## Cr3MgY4O12 (space group P-1)
r²SCAN+U results
shear modulus: 102 GPa
Young's modulus: 259 GPa
Poisson ratio: 0.28
density: 5.51 g/cm³
hydrostatic bulk modulus: 192 GPa
universal anisotropy index: 0.10

## C15H17N3O (space group P-1)
r²SCAN+rVV10 results
shear modulus: 4.6 GPa
Young's modulus: 12.3 GPa
Poisson ratio: 0.34
density: 1.37 g/cm³
hydrostatic bulk modulus: 12.9 GPa
universal anisotropy index: 2.0